[HSE] Cs3H2F in #71: calculated widest gap in the density of states around EF = 3.833 eV, calculated energy gap between occupied and unoccupied states = 3.833 eV
[HSE] alpha-sodium monouranate: calculated widest gap in the density of states around EF = 3.894 eV, calculated energy gap between occupied and unoccupied states = 3.894 eV